DFT results

Crystal & Space group & Functional & Result \\
\hline
monoclinic ordered MgSb$_{1.5}$As$_{0.5}$ & C2, monoclinic & HSE12s & G$_{VRH}$ 17.13 GPa; Hill-averaged Young's modulus 43.97 GPa; highest Γ-point phonon frequency of the simulation cell 267.4 cm⁻¹; formation energy referenced to the I4122 phases of MgAs$_2$ and MgSb$_2$ 7.142 meV atom⁻¹; Poisson's ratio (Voigt–Reuss–Hill average) 0.283; longitudinal sound speed in the polycrystalline material 3.494 km s⁻¹ \\
tetragonal Cd1 Cl4 Cu2 & P$\bar{4}$2m, tetragonal & MS-B86bl & mean atomic volume 25 A^3/atom \\